crystal; space group; case; theory; remark; result
Ti₄CdAg; Pmmn; -; GGA-PBEsol; -; average volume per atom 17 A^3/atom
Mg₃Co₄Si₄; I4̄3m; Cd_Mg, substituted fraction x = 1/12; HSE; -; D(E) averaged from about 0.4 eV below to about 0.4 eV above EF 0.287 states/eV per atom
LiHSe; Cc; neutral v_H, supercell size: 72 atoms, reference: pure elements; r²SCAN; -; E_form 1.1 eV
Fe2P2O7; C2/m; Si substituting for P, 1 in 6; HISS; doubtful: the cells may differ in a second way, such as a distortion that only some of them made, so their differences needn't come from the stated change; "calculated width of the largest electronic gap close to EF 2.732 eV; calculated energy of the lowest unoccupied state relative to the highest occupied state 0.459 eV"
CdZn₃S₄; Cm; neutral v_S (site 3 of 4), supercell size: 32 atoms, reference: pure elements; HSE; -; E_form 4.2 eV
(1 1 0)-oriented RuIr₅ surface; P4/mmm; 3.8 Å thick layer; r2SCAN+SOC; -; work function φ 5.6 eV
(0001)-oriented Ir₇Rh₂ surface; P3̄1m; 13.2 Å thick layer; r²SCAN; -; D(E) averaged from about 0.2 eV below to about 0.2 eV above EF 1.145 states/eV per atom
TiPt₃; -; thin (100)-oriented layer, thickness ≈ 8 Å; DFT-LDA; -; work function φ 4.8 eV
Mg₃RhAg; Cmcm; neutral v_Mg (next to 2 Ag, 9 Mg and 3 Rh), 30 atoms per supercell; r²SCAN; -; "average outward displacement of the defect's nearest neighbors -0.045 angstrom; maximum atomic displacement in the host lattice 0.223 angstrom"
cubic InN; -; Au_In, substituted fraction x = 1/27; r²SCAN; -; "lattice parameter a 5.001 angstrom; mean dopant–neighbour distance over the 4 closest atoms 2.215 angstrom; relative change in mean atomic volume 0.094 %"
Hf₂NbPd₉; P4/mmm; Ti_Hf, substituted fraction x = 1/4; GGA-PBEsol; -; substitution energy E_sub 0.7 eV
(101̄0)-oriented CaCu₂Si surface; R3̄m; 7.1 Å thick layer; r²SCAN; -; E_surf 1.4 J/m2
Rb₂SnSb₂; C2/c; Te_Sb, substituted fraction x = 1/12; AM05; doubtful: the moment doesn't fit the electron count, so bands are partly filled on this k-mesh; "net μ_spin per cell 0.823 μB; largest local spin magnetic moment μ_spin 0.080 μB"
Ti₃Re₈Al; P3m1; -; MACE-MPA-0 (machine-learned potential); -; E_form -0.1 eV/atom
Ti₆Nb₃FeCo₂; Cmmm; -; r²SCAN; doubtful; B0 147 GPa
(1 0 0)-oriented LaFeSn₃ surface; I4mm; 4.7 Å thick layer; HSE; doubtful: it includes the strain energy of another functional's geometry; E_surf 0.1 J/m2